DFT results

## Mg4 S7 Se1 Zn4 (No. 156)
PET-OMat-S+D3(BJ) (machine-learned potential) results
remark: without LO-TO splitting
highest phonon wavenumber at q = 0 (without LO–TO splitting): 411 cm-1

## Hf1 S8 Si2 Ti1 (No. 119)
r²SCAN results
remark: without LO-TO splitting
highest phonon wavenumber at q = 0 (without LO–TO splitting): 603 cm-1

## Mg5Se2Te3 (I-4m2)
HISS results
remark: without LO-TO splitting
highest phonon wavenumber at q = 0 (without LO–TO splitting): 309 cm-1

## Ba1 Ge1 Mg4 Si2 (No. 123)
GGA-PBEsol results
remark: without LO-TO splitting
highest phonon wavenumber at q = 0 (without LO–TO splitting): 393 cm-1

## Sc2CS (R3m), +2% biaxial strain in the (0001) plane
SevenNet-0 (machine-learned potential) results
remark: without LO-TO splitting
highest phonon wavenumber at q = 0 (without LO–TO splitting): 483 cm-1

## Au1 P1 S2 (No. 6)
vdW-DF2 results
remark: without LO-TO splitting
highest phonon wavenumber at q = 0 (without LO–TO splitting): 524 cm-1

## Ti3HfC2N2 (Cmmm)
MACE-MPA-0 (machine-learned potential) results
remark: without LO-TO splitting
highest phonon wavenumber at q = 0 (without LO–TO splitting): 737 cm-1

## rubidium cesium platinum fluoride RbCsPtF6 (No. 149)
GGA-PBEsol results
remark: without LO-TO splitting
highest phonon wavenumber at q = 0 (without LO–TO splitting): 567 cm-1